{"compound": "H-doped Σ3 (112)[1-10] symmetric tilt grain boundary of fcc Cu", "system": "interstitial, 6.39 solute atoms per nm²", "method": "r²SCAN + Landauer transport", "remark": "this method missed its lab check on pure metals' clean boundaries; the solute changed the boundary's structure; may not be converged", "solute contribution to the specific grain boundary resistance [fΩ m²]": 0.174, "area-normalized resistance [fΩ m²]": 0.279, "mean reflection coefficient for electrons [%]": 23.9, "specific Landauer conductance (per unit area) [×10¹⁵ S/m²]": 0.8573}
{"compound": "Ru at the Σ17 [001] (530) STGB in Mo (bcc)", "system": "substituting for Mo, 3.46 solute atoms per nm²", "method": "PBEsol + Landauer transport", "remark": "the same calculation in r2SCAN missed its lab check on pure metals' clean boundaries; the solute changed the boundary's structure; may not be converged", "solute contribution to the specific grain boundary resistance [fΩ m²]": -0.057, "area-normalized resistance [fΩ m²]": 0.754, "mean reflection coefficient for electrons [%]": 48.3, "specific Landauer conductance (per unit area) [×10¹⁵ S/m²]": 0.6397}